According to r2SCAN meta-GGA, orthorhombic FeMnZr(121) (Imma) has a surface energy of 2.04 J/m2.
At the r2SCAN meta-GGA level, rhombohedral F6ZnZr (R-3) shows a bulk modulus of 13 GPa.
At the HSE06 hybrid DFT level, monoclinic BrO8Pa3 (C2/m) shows a computed least direct gap of 2.11 eV.
According to r2SCAN meta-GGA, La3Y2Hf5N10 (R3m) has a formation energy of -1.85 eV/atom.
At the r2SCAN+rVV10 level, trigonal KSc3Te4 (P-3m1) shows a shear modulus of 26 GPa and a Young's modulus of 66 GPa.
At the HSEsol level, tetragonal Al2Hf2LiLuO12Y2 (I-42d) shows a formation energy of -3.53 eV/atom.
At the r2SCAN+rVV10 level, NiCoCrNbO6 (Pna21) shows a shear modulus of 61 GPa and a Young's modulus of 165 GPa.
According to r2SCAN meta-GGA, tetragonal Cd2Cu5Ga4Na (P4/mbm) has a density of 7.48 g/cm³, an energy above competing phases of 88 meV/atom, a cohesive energy of 2.88 eV/atom and a states at Fermi level of 0.18 per eV per atom.
At the r2SCAN with the RPA's correction level, a neutral missing oxygen atom in monoclinic NbO5Sb (Cc) shows an energy of a vacancy of O with the RPA's correction of 2.88 eV.
According to r2SCAN meta-GGA, rhombohedral LiMgO6TaTi (R3) has a volume of 10.4 Å³/atom.
According to r2SCAN meta-GGA, monoclinic AgGa7Gd8O24 (P21/c) has a shear modulus of 78 GPa and a Young's modulus of 205 GPa.
At the r2SCAN meta-GGA level, triclinic AgIn7O24Y8(01-1) (P-1) (remark: may be polar) shows a surface energy of 1.28 J/m2.
According to r2SCAN meta-GGA, cubic CuLa2Pd6 (Fm-3m) has a bulk modulus of 119 GPa.
At the DD-r2SCANH with spin-orbit coupling level, triclinic Li4Cu(C6H4O3N)4(OH)·3H2O (P1) shows an excess of the least direct gap over the band gap by DD-r2SCANH of 0.00 eV.
According to HSE06 hybrid DFT, Lu2YScC3 (P2221) has a computed least direct gap of 1.09 eV and a computed band gap with spin-orbit coupling of 1.07 eV.
According to r2SCAN meta-GGA, monoclinic C40Si39Ti (Pm) has a bulk modulus of 225 GPa.